{"formula": "Sr2Pt6Sn", "sg": "C2/m, no. 12", "case": "in the Sr2Ni6Sn lattice", "xc": "WC", "calculated band gap [eV]": 0.00}